Simulation summary

Au$_2$ZnAl [P$\bar{3}$m1, trigonal]; DFT (PBE); enthalpy of formation -0.21 eV atom⁻¹
KFe2S3 [Cmcm]; DFT (r2SCAN); enthalpy of formation -0.91 eV atom⁻¹